First-principles data

orthorhombic BaAl2Te4 (Cccm); HSE06+D3; calculated band gap 2.16 eV
tetragonal InVO4 (I-4); hybrid DFT (HSE06); calculated least direct gap 4.81 eV
Al31VO48 (R3); hybrid DFT (HSE06); calculated band gap 3.54 eV
rock-salt-derived Mg2NbN3(131) slab (C2/m); DFT (r2SCAN); surface energy 1.18 J/m2
orthorhombic CuHg2GaTe4 (Pmn21); r²SCAN+rVV10; density 7.08 g/cm³; energy above competing phases 15 meV/atom; cohesive energy 2.54 eV/atom
monoclinic Zn3TeSe2 (Cc), lithium-for-zinc substitution (Li_{Zn}); a hydrogen-like model (on r²SCAN+rVV10's band mass) (remark: a hydrogen-like estimate); defect's acceptor level, above the valence-band top 0.06 eV; defect's deepest level, from the nearer band edge 0.06 eV
Hf4PdCu (P4/mmm), (103) surface; DFT (r2SCAN); surface energy 1.83 J/m2
Ca3CdO4 (Cmmm); HSE06 with spin-orbit coupling where it matters, at 300 K; density-of-states mass of the electrons in HSE06 0.36 mₑ